compound; method; remark; κ_lat at room temperature [W/m·K]
Co₁₈Fe₄₁P₂₂Zr₁₉ glass; r2SCAN; "a learned potential made the glass; this method failed its lab check"; 0.67
B₂₇C₆Fe₅₆Ge₁₁ glass; r2SCAN; "a learned potential made the glass; this method failed its lab check"; 0.72
B₂₀Co₆₆P₁₄ glass; r2SCAN; "a learned potential made the glass; this method failed its lab check"; 0.84
B₂₂Co₅₅Hf₁₈Sc₅ glass; r2SCAN; "a learned potential made the glass; this method failed its lab check"; 0.52
Cu₃₄Fe₂₁P₂₂Zr₂₃ glass; r2SCAN; "a learned potential made the glass; this method failed its lab check"; 0.60
B₂₆Fe₆₂Mo₁₂ glass; r2SCAN; "a learned potential made the glass; this method failed its lab check"; 0.81
Co₇₃Ni₁₂Zr₁₅ glass; r2SCAN; "a learned potential made the glass; some cells are partly ordered; this method failed its lab check"; 0.87
B₁₃Fe₇₈Mo₉ glass; r2SCAN; "a learned potential made the glass; this method failed its lab check"; 0.86